Computed values

rev-vdW-DF2 predicts that the band of the Ge-O stretch of O bonded to Ge and Hf (mixed with the Hf-O stretch of O bonded to Ge and Hf; one mode per cell) at the reacting site after the step Ge-O-H* + HfCl4 → Ge-O-HfCl3* + HCl (earlier: GeCl4 binds at O-H and loses Cl as HCl, then H2O replaces the grafted group's Cl with OH, releasing HCl (three times)) on α-cristobalite SiO2(101) with 4.9 single silanols per nm² (1.6 nm² cell) (remark: such values missed their lab check in r2SCAN+rVV10; the product may have lower forms) has a vibrational frequency in the harmonic approximation of 812 1/cm.
DFT-PBEsol predicts that the band of the symmetric Si-N stretch of NH bonded to two Si (mixed with the skeletal bend at Si bonded to C, N and two O; antisymmetric Si-O stretch of O bonded to C and Si; the higher in wavenumber of 2 such; one mode per cell) at the reacting site after the step N-H* + Si(nPr)(OMe)3 → N-Si(nPr)(OMe)2* + MeOH on β-Si3N4(0001) with 6.0 NH2 and 6.0 NH per nm² (1.5 nm² cell) (remark: such values missed their lab check in r2SCAN+rVV10; the product may have lower forms) has a vibrational frequency in the harmonic approximation of 794 1/cm.
r2SCAN+rVV10 predicts that the band of the antisymmetric N-C stretch of CH3 bonded to N (mixed with the rock of CH3 bonded to N; one mode per cell) at the reacting site before the step NMe2* → MeN=CH2* + H* (earlier: NMe2 is adsorbed alone) on clean Mo(110) (1.1 nm² cell) (remark: such values missed their lab check in r2SCAN+rVV10) has a vibrational frequency in the harmonic approximation of 1104 1/cm.
r2SCAN+rVV10 predicts that a gain peak (mostly the C-H stretch of CH3 bonded to Si) in the infrared difference spectrum (after less before, reacting groups only, field normal to the surface, 20 cm-1 line width) of the step SiMe3Cl → SiMe3* + Cl* on pristine (0001) facet of alpha-Al2O3 (1.4 nm² cell) (remark: such values missed their lab check in r2SCAN+rVV10; other bonds also changed, which the equation doesn't show; the product may have lower forms) has a vibrational frequency in the harmonic approximation of 2844 1/cm.